Compound, Symmetry, System, Method, Remark, ¹⁷O quadrupolar coupling constant C_Q [MHz], net spin within the atom's Voronoi cell [electrons]
ordered Hf₀.₅Zr₀.₅O₂, #7, "La substitutional on Zr paired with a Si substitutional on Hf, polar orthorhombic phase, Hf and Zr in alternate (001) planes, charge 0, spin 1/2, about C1 symmetry, nucleus: O with 1 Hf at 1.99 Å, 1 Zr at 2.05 Å and 1 O at 2.19 Å, with the most spin", r2SCAN on HSE06 geometries, "a lower, rearranged state exists", -9.25, 0.561
HfO₂, #29, "Ti substitutional on Hf paired with a H interstitial defect, charge -3, spin 1, about C1 symmetry, nucleus: O with 3 Hf at 2.11 to 2.18 Å and 1 Ti at 2.18 Å, 2.18 Å from the atom with the most spin", r2SCAN on HSE06 geometries, the electron may be partly the host's own, -1.43, 0.030
B1 MgO, -, "F substitutional on O paired with a Ti substitutional on Mg, charge 0, spin 3/2, about Cs symmetry, nucleus: O with 5 Mg at 2.00 to 2.11 Å and 1 Ti at 2.22 Å, 2.22 Å from the atom with the most spin, mean of 2 alike", r2SCAN on HSE06 geometries, -, -0.20, 0.085
β-Ga2O3, C2/m, "F on O's site next to Mg on Ga's site, charge +1, spin 1/2, on the O site with 3 Ga at a mean 1.91 Å and the Ga site with 6 O at a mean 2.00 Å, about C1 symmetry, nucleus: O with 3 Ga at 1.85 to 1.93 Å, 2.77 Å from the atom with the most spin", r2SCAN on HSE06 geometries, -, 6.20, 0.045